First-principles data

r²SCAN+rVV10 gives monoclinic Tl2GeS4 [P2_1/c, No. 14] a largest longitudinal-mode acousto-optic figure of merit of 263.81 10⁻¹⁵ s³/kg, a Brillouin figure (n⁷p²/ρv)_max of 3614.9 10⁻⁹ m² s/kg, an orientation-averaged dn/dp of 81.97 10⁻³ per GPa and a max. stress optical coefficient (SOC) of 54.4 per TPa.
r²SCAN+rVV10 gives orthorhombic Hg2CdSeS2 [Cmc2_1, No. 36] a magnetic moment per atom of 0.0 μB per atom.
B3LYP, of the electrons alone, at long wavelengths predicts that monoclinic Ti3SnO8 [C2/m, No. 12] has a linear birefringence of 0.372 and a RI of 1.997.
DFT-r2SCAN predicts that hexagonal W5PtC4 [P-6m2, No. 187] has a TD-DFT reflectivity R at λ = 58.4 nm of 34.1 %, a TD-DFT reflectivity R at λ = 30.4 nm of 0.67 %, an inverse absorption coefficient α⁻¹ at 58.4 nm from time-dependent density functional theory of 4.9 nm and an inverse absorption coefficient α⁻¹ at 30.4 nm from time-dependent density functional theory of 15.2 nm.
r²SCAN+rVV10 gives monoclinic MgTe9 [C2, No. 5] a cell volume per atom of 33 Å³ per atom.
Boltzmann equation in r²SCAN+U predicts that tetragonal MgNiO2 [P4_2/mmc, No. 131] (remark: without scattering by spins) has a r2SCAN+U Boltzmann-transport phonon thermal conductivity anisotropy factor (highest/lowest direction) at T = 300 K of 1.03, a lattice thermal conductivity along the least conductive direction at 300 K (BTE, r2SCAN+U) of 39.55 W/(m K), a κ_l,avg (300 K, phonon BTE, r2SCAN+U) of 39.89 W/(m K) and an average lattice thermal conductivity at 300 K for a grain size of 20 nm (r2SCAN+U) of 7.2 W/(m K).
r²SCAN+rVV10 gives orthorhombic LiTb2Ir2 [Immm, No. 71] a modulus of elasticity in shear of 38 GPa and an elastic modulus of 100 GPa.
r²SCAN, from the Fermi surface predicts that orthorhombic Hf2BN [Cmcm, No. 63] has a ⟨ħω_p⟩ of 4.28 eV.
Experiment gives Si0.5Ge0.5 (alloy, amorphous) an optical gap of 1.43 eV (film, hydrogenated a-Si,Ge:H, about 50 at.% Ge, magnetron sputtered, Tauc plot). DFT-HSE06 predicts that orthorhombic GeSi [Pnma, No. 62] has a calculated E_gap of 0.8 eV.
AMSET without the carriers' screening of phonons (r²SCAN's bands fitted to HSE06's, with spin-orbit coupling) predicts that tetragonal BaPd2O3 [I4_1/amd, No. 141] (temperature: 900, bands: hse06, carriers: electrons, doping: 19) has an AMSET-calculated electron mobility μ_e at 900 K of 2 cm²/(V s), an electron drift mobility along the second-best axis at T = 900 K from AMSET of 1 cm²/(V s), a Fröhlich scattering fraction for electrons in the impurity-free crystal at 900 K of 94 %, a 1/τ_POP (electrons, pure crystal, 900 K) of 800.6 per ps, an electron drift mobility μ computed using AMSET at a carrier density of 10¹⁹ cm⁻³ and 900 K of 1 cm²/(V s) and an electrical conductivity σ calculated with AMSET for 10¹⁹ cm⁻³ electron doping at 900 K of 2 S/cm.
DFT-r2SCAN gives MoReOsB6 [Ama2] a cell volume per atom of 9 Å³ per atom.
G0W0@r²SCAN predicts that CuZn2Ga [Pmm2] has a τ_e at 2 eV (G₀W₀) of 19.5 fs, an electron IMFP at 2 eV (G0W0) of 28.5 nm, an electron IMFP at 5 eV (G0W0) of 5.1 nm, a τ_h at 2 eV (G₀W₀) of 16.3 fs and a hole λ_inel (2 eV, G₀W₀) of 14.6 nm.
r²SCAN+rVV10 gives orthorhombic Ba2CaBi2 [Cmc2_1, No. 36] a bulk elastic modulus of 26 GPa.
DD-r²SCANH with spin-orbit coupling predicts that monoclinic Cs6Cu2Si2Te7Se [Pm, No. 6] has a DD-r²SCANH E_g(min. direct) − E_g(fundamental) of 0.24 eV.
r²SCAN, with independent particles gives hexagonal Re2Os4Ir [P6_3/mmc, No. 194] an optical constant k of the film at 365 nm of 4.31 and a refractive index n of the film at 365 nm of 4.03.
DFT-HSE06 predicts that tetragonal Hg4ZnAs2Br4 [I-4, No. 82] has a calculated E_gap of 2.6 eV.
r²SCAN+rVV10 gives NbV3O4(AsO4)4 [P4] (temperature: 300) a largest eigenvalue of κ_lat (r2SCAN, phonon BTE, T = 300 K) of 8.88 W/(m K), an isotopically pure average lattice thermal conductivity at 300 K (r2SCAN, BTE) of 7.02 W/(m K), a r2SCAN BTE 4ph share of heat-carrying phonon scattering at T = 300 K of 4.9 %, a phonon mean-free-path at a normalised accumulated thermal conductivity of 0.5 at 300 K (Peierls–Boltzmann equation, r²SCAN) of 48.5 nm, a κ_lat along the a axis at 300 K from the phonon Boltzmann equation in r2SCAN of 8.88 W/(m K) and a b-axis κ_l at T = 300 K obtained by solving the BTE with the r²SCAN functional of 8.88 W/(m K).
r²SCAN+U gives orthorhombic FeInO3(120) [Pnma, No. 62] a surface formation energy of 1.4 J/m².
r²SCAN+rVV10 gives CdGa2SnAs4 [I-4] a density of 5.56 g/cm^3, an E_compound − E_competing phases of 18 meV atom⁻¹ and an atomization energy per atom of 3.18 eV atom⁻¹.
DFT-r2SCAN predicts that monoclinic CsSr2I5 [P2_1/c, No. 14] has a κ_lat along the a axis at 300 K from the phonon Boltzmann equation in r2SCAN of 0.30 W/(m K), a b-axis κ_l at T = 300 K obtained by solving the BTE with the r²SCAN functional of 0.31 W/(m K), a lattice thermal conductivity κ_L in the c direction at 300 K from the phonon BTE with the r2SCAN functional of 0.33 W/(m K), a phonon mean-free-path at a normalised accumulated thermal conductivity of 0.5 at 300 K (Peierls–Boltzmann equation, r²SCAN) of 8.7 nm, an isotopically pure average lattice thermal conductivity at 300 K (r2SCAN, BTE) of 0.31 W/(m K) and a r2SCAN BTE 4ph share of heat-carrying phonon scattering at T = 300 K of 16.2 %.
r²SCAN+rVV10 gives tetragonal Li7MgCu4Ge3Si [P-42m, No. 111] a bulk elastic modulus of 73 GPa.
DFT-r2SCAN gives orthorhombic NaBeB3O6 [Pna2_1, No. 33] (remark: without LO-TO splitting) a maximum zone-center phonon frequency (no LO-TO splitting) of 1581 cm-1.
anisotropic Eliashberg theory in r²SCAN gives tetragonal CaBe2Zn9 [I4_1/amd, No. 141] an anisotropic Migdal–Eliashberg critical temperature T_c calculated with r²SCAN of 0.0 K.
r²SCAN+U predicts that rhombohedral Cs3Mg3TaW3O16 [R3c, No. 161] has a density of 5.09 g/cm^3 and an E_compound − E_competing phases of 71 meV atom⁻¹.
DFT-r2SCAN gives trigonal Ni3ZnGa2 [P-3m1, No. 164] a bulk elastic modulus of 174 GPa.
DFT-HSE06 gives tetragonal ZnBeSiTe4 [I-4, No. 82] a formation enthalpy of -0.3 eV atom⁻¹.
DFT-r2SCAN gives cubic Gd2Sn2O7 [Fd-3m, No. 227] (temperature: 300) (remark: without scattering by spins) a largest eigenvalue of κ_lat (r2SCAN, phonon BTE, T = 300 K) of 4.44 W/(m K), an isotopically pure average lattice thermal conductivity at 300 K (r2SCAN, BTE) of 4.46 W/(m K), a κ_lat along the a axis at 300 K from the phonon Boltzmann equation in r2SCAN of 4.44 W/(m K), a b-axis κ_l at T = 300 K obtained by solving the BTE with the r²SCAN functional of 4.44 W/(m K) and a lattice thermal conductivity κ_L in the c direction at 300 K from the phonon BTE with the r2SCAN functional of 4.44 W/(m K).
r²SCAN+D4 predicts that rhombohedral Cd5Bi2 [R-3m, No. 166] has a spin polarization of the current (negative for minority spin) of 0.00 %, an rms Fermi velocity of 9.98 10⁵ m/s, a Drude plasma frequency for E ∥ a of 7.58 eV, a b-axis plasma frequency of 7.58 eV, a plasma frequency along the c axis of 4.44 eV and a minimum plasma frequency over all directions of 4.44 eV.
DFT-PBEsol gives Ra8Hg4Sn3Bi [Pm-3m] a magnetic moment per atom of 0.0 μB per atom.
HSE06, on the structure from r²SCAN, of the electrons alone, at long wavelengths predicts that monoclinic CuTaMoO6 [P2_1, No. 4] has a n (HSE06) of 2.572 and a birefringence Δn calculated with HSE06 of 0.397.
DFT-r2SCAN predicts that the (100) surface of Ga4SnS4 [Pa-3] has a surface formation energy of 0.7 J/m².
DFT-r2SCAN gives cubic CoNi3Be4 [Im-3m, No. 229] a cell volume per atom of 9 Å³ per atom.